Calculations on a (211)-oriented surface of Mg2O4Si (Fd-3m) with DFT (r2SCAN) yield a γ_surf of 1.8 J m⁻².
Calculations on a (001)-oriented surface of ordered Mg0.5Cd0.5SnP2 (I-4) with r2SCAN+rVV10 yield a γ_surf of 0.9 J m⁻².
With DFT (r2SCAN), we obtain for the (01-12) surface of wurtsalt ZnZrN2 (P3m1) a γ_surf of 1.4 J m⁻².
Calculations on the (100) surface of Hf2(BO4)(PO4) (I-4m2) with DFT (r2SCAN) yield a γ_surf of 0.9 J m⁻².